DFT results

GGA-PBEsol run on cesium strontium tin telluride Cs2SrSnTe4 (I-42m) finished: Debye temperature (elastic) = 93.65 K